Crystal & Space group & Case & Functional & Result \\
\hline
ScIn$_2$Se$_4$ & R$\bar{3}$m & - & r2SCAN+rVV10 & energy per unit area required to peel a layer from the bulk 18.9 meV/Å²; E$_{exf}$ (no vdW term) 5.62 meV/Å² \\
rhombohedral Bi$_2$Te$_3$ & R$\bar{3}$m & - & r2SCAN+D4 & energy per unit area required to peel a layer from the bulk 15.6 meV/Å²; E$_{exf}$ (no vdW term) 5.2 meV/Å² \\
smirnite (Bi$_2$O$_2$(TeO$_3$)) & - & orbitals: Bi O Te & r2SCAN+rVV10 & energy per unit area required to peel a layer from the bulk 39.2 meV/Å²; Bi s contribution to the monolayer valence band maximum 17 %; Bi p contribution to the monolayer valence band maximum 5 %; O s contribution to the monolayer valence band maximum 1 %; O p contribution to the monolayer valence band maximum 70 %; Te s contribution to the monolayer valence band maximum 2 % \\
rhombohedral Sb$_2$Te$_3$ & - & - & r2SCAN+rVV10 & energy per unit area required to peel a layer from the bulk 20.4 meV/Å² \\